NbMoSe4 (Cm); HSE06+D3(BJ); density of states N(E) averaged over approximately E<sub>F</sub> ± 0.4 eV 0.309 states/eV per atom
In<sub>2</sub>Ga<sub>2</sub>S<sub>3</sub>Se<sub>3</sub> (R3, rhombohedral), Zn at the Ga position (site 2 of 2), 25% Zn; r²SCAN; lattice parameter a 6.506 Å; lattice constant c 17.91 Å; ⟨d<sub>NN</sub>⟩ (dopant site, 6-fold coordination) 2.581 Å; relative variation of the volume per atom -0.176 %
PtTe (P42/mmc), (101) surface, 13.6 Å film; r²SCAN; ionization potential (IP) 4.94 eV
SnGe<sub>2</sub>Si<sub>3</sub>N<sub>8</sub> (R-3m, rhombohedral), P at the N position (next to 1 Ge and 3 Si), 1 in 16; MACE-MPA-0 (machine-learned potential); substitution energy 3.32 eV
CaCu3Si3GeO12 (R-3); HSE; magnetic moment per atom 0.15 μB/atom
V<sub>3</sub>W<sub>3</sub>N<sub>4</sub> (vanadium tungsten nitride) (P4mm, tetragonal), (110) surface, 4.1 Å film; GGA-PBEsol; density of states N(E) averaged over approximately E<sub>F</sub> ± 0.2 eV 0.707 states/eV per atom
NbMoSi<sub>2</sub>C<sub>4</sub> (P3m1, trigonal), Ta at the Mo position, 1 in 4; r2SCAN+SOC; density of states N(E) averaged over approximately E<sub>F</sub> ± 0.4 eV 0.382 states/eV per atom
PtB (platinum monoboride) (I4/mmm, tetragonal), (100) surface, 7.6 Å film; HSE; theoretical band gap 0.00 eV
Y<sub>2</sub>Se<sub>2</sub>Te (Immm, orthorhombic); WC (remark: doubtful); hole conductivity effective mass (directional harmonic mean) 0.310 m₀
In2GaAl4P7 (Imm2), neutral Al-on-In antisite, 28-atom cell; r²SCAN; average outward breathing displacement of the defect's nearest neighbours -0.139 Å; maximum change in position of a host atom 0.155 Å
ZrNb<sub>4</sub>VN<sub>6</sub> (zirconium niobium vanadium nitride) (R3, rhombohedral), neutral N monovacancy (site 1 of 2), 48-atom cell; GGA-PBEsol; density of states N(E) averaged over approximately E<sub>F</sub> ± 0.4 eV 0.365 states/eV per atom
geikielite (MgTiO3) (R-3), Bi substituting for Mg, 1 in 8; DD-r2SCANH; theoretical widest DOS gap near the Fermi level E<sub>F</sub> 2.621 eV; theoretical HOMO-LUMO gap 2.095 eV; M<sub>tot</sub> per cell 1 μ_B; largest atomic spin magnetic moment 0.649 μ_B; vs measured: undoped MgTiO3 (geikielite, R-3): band gap = 3.7 eV